[optB88-vdW] SrI4 in P-1, #2, neutral Sr-site vacancy, periodic cell with 30 atoms: calculated widest gap near the Fermi level = 1.344 eV, calculated gap between filled and empty levels = 0.098 eV
[r2SCAN] ZrCu5Al7 in C2, #5, neutral antisite Zr on the Al sublattice (next to 9 Al, 4 Cu and 1 Zr), periodic cell with 26 atoms: mean outward shift of the defect site's first shell of neighbours = 0.050 Å, largest shift of a host atom = 0.599 Å
[HSE06] Ta4Pt4SiGe3 in Pm: volume = 16 Å³ per atom
[PBEsol] ordered CdSe0.25Te0.75 in Amm2, #38: shear modulus (Hill average) = 14.36 GPa, Young's modulus (Hill average) = 38.83 GPa, Poisson's ratio (Hill average) = 0.352, longitudinal speed of sound in a polycrystal = 3.295 km/s, transverse speed of sound in a polycrystal = 1.575 km/s, elastic Debye temperature = 164.9 K
[r2SCAN+rVV10] NbRu3Co2Al4 in P4mm, #99, neutral Ru-site vacancy (next to 8 Al, 2 Co and 4 Ru), periodic cell with 40 atoms: density of states within about 0.4 eV of the Fermi level = 0.515 states/eV per atom
[BEEF-vdW] Ca2AgGaN(010) in P2_1/m, #11, film thickness 5.4 Å: density of states within about 0.2 eV of the Fermi level = 0.438 states/eV per atom
[mBEEF] Ca2RhPd3Ge4 in P-4m2, #115: density of states within about 0.4 eV of the Fermi level = 0.430 states/eV per atom
[MACE-MPA-0 (machine-learned potential)] Tc2P3 in C2/m, #12, neutral Tc-site vacancy (6-fold site), P-rich limit, 30-atom supercell: formation energy = 1.2 eV